[DFT (r2SCAN)] monoclinic LaY15O24 (C2, No. 5): m* of holes at 3° from the normal to (100) = 3.9 m₀, m* of holes at 3° from the c-axis = 6.3 m₀, mh* along b = 10 m₀
[DFT (r2SCAN)] tetragonal La2MnPd4As3 (P-4m2, No. 115): volume = 19.6 Å^3/atom
[DFT (r2SCAN)] monoclinic Ba3Be2[B4O9(OH)](BO3) (Cm, No. 8): mh* along b = 2.6 m₀, hole effective mass along a direction 3° from [10−1] = 3.4 m₀, hole effective mass along a direction 13° from [101] = 6.4 m₀
[r2SCAN+rVV10 shifted to the HSE06 gap] patronite VS4 (C2/c, No. 15): RI at 589 nm (along b) = 2.56, refractive index at 12° from [001] at a wavelength of 589 nm = 2.65, index of refraction at 589 nm along a principal axis tilted 33° from a = 2.93
[r2SCAN+rVV10 shifted to the HSE06 gap] monoclinic PuO2(SeO3) (P21/m, No. 11): index of refraction at 589 nm along a principal axis tilted 38° from a = 2.02, refractive index at 36° from [001] at a wavelength of 589 nm = 2.07, RI at 589 nm (along b) = 2.08
[DFT (r2SCAN)] monoclinic GeO2 (C2, No. 5): E(VB) − E(VB−1) = 0.01 eV
[r2SCAN+rVV10] orthorhombic Ba2AlAsSe5 (Pnma, No. 62): per-atom electron population of the occupied Se(4p) states = 4.9, centre of gravity of the occupied Se 4p states with respect to the top of the valence band = -1.56 eV
[DFT (r2SCAN)] Li8Nb2O9 (P-1): rigidity modulus = 71.0 GPa, Young's modulus = 174 GPa, Poisson ratio = 0.23, ρ = 3.56 g/cm^3, bulk modulus (K) = 106 GPa, A^U = 0.26
[r2SCAN+rVV10] monoclinic C3H9Cl2CuNO2 (P21/c, No. 14): magnetic moment on the copper atom = 0.65 μB
[DFT (r2SCAN)] tetragonal ScGa5Al (P4/mmm, No. 123): volume = 18.2 Å^3/atom
[DFT (r2SCAN)] trigonal AgGa8Al6 (P-3, No. 147): unscreened plasma energy of the conduction electrons = 6.76 eV, lowest bare plasma energy over all polarisations = 5.99 eV, first (lowest) plasmon energy = 13.85 eV, LSPR quality factor −ε′/ε″ (λ = 633 nm) = 1.1, solar absorptance of an opaque sample = 16 %, visible transmittance T_vis at a film thickness of 10 nm = 11 %
[DFT (r2SCAN)] orthorhombic Sr2PN3 (Cmcm, No. 63): rigidity modulus = 61.7 GPa, Young's modulus = 156 GPa, Poisson ratio = 0.26, ρ = 4.55 g/cm^3, bulk modulus (K) = 109 GPa, A^U = 0.93